First-principles data

With RPBE at r2SCAN's lattice, we obtain for N on O's site next to interstitial Cu in α-quartz SiO2 (P3221) (charge +2, C1 symmetry) a mean distance from N to 2 Si neighbours (for the defect's N) of 1.760 Å. With RPBE at r2SCAN's lattice, we obtain for substitutional chlorine on the carbon site complexed with interstitial nitrogen in 4H-silicon carbide (polytype 4H, total charge Q = 0, local symmetry Cs) a mean distance from N to 2 Si neighbours (for the defect's N) of 1.706 Å. Calculations on substitutional germanium complexed with interstitial nitrogen in silicon (Si) (C1-symmetric defect with net charge -1) with PBEsol at r2SCAN's lattice yield a mean distance from N to 2 Si neighbours (for the defect's N, 64-site cell, one k-point) of 1.667 Å.